α-cristobalite SiO2(101) with 4.9 single silanols per nm², band of the Si-O stretch of OH bonded to Si (mixed with the motion of the slab's own bonds; the lower in wavenumber of 2 such; one mode per cell) at the reacting site after the step O-H* + SiMe2(NMe2)2 → O-SiMe(NMe2)2* + CH4, 1.6 nm² cell by r2SCAN+rVV10 (remark: the product may have lower forms) → average interatomic distance in the bonds that stretch 1.632 Å, longitudinal Cartesian force constant between the bonded atoms 25.6 eV/Å², band composition (share of the assigned motion) 78 %
clean β-Si3N4(0001) slab, band of the antisymmetric C-H stretch of CH3 bonded to C (6 modes per cell) at the reacting site after the step Hf(NEtMe)4 → Hf(NEtMe)3* + NEtMe*, 1.5 nm² cell by rev-vdW-DF2 (remark: the product may have lower forms) → average interatomic distance in the bonds that stretch 1.102 Å
H-passivated Si(111) surface with one H bonded to each top-layer Si, band of the symmetric C-H stretch of CH3 bonded to Si (3 modes per cell) at the reacting site after the step Si-H* + SiMe3(NMe2) → Si-SiMe3* + HNMe2, 1.2 nm² cell by rev-vdW-DF2 (remark: the product may have lower forms) → average interatomic distance in the bonds that stretch 1.104 Å
hydroxylated α-Al2O3(0001) surface with 15.3 bridging OH groups per nm², band of the Si-N stretch of N bonded to two C and Si (one mode per cell) at the reacting site after the step O-H* + SiMe2(NMe2)2 → O-SiMe2(NMe2)* + HNMe2, 1.4 nm² cell by rev-vdW-DF2 (remark: the product may have lower forms) → average interatomic distance in the bonds that stretch 1.776 Å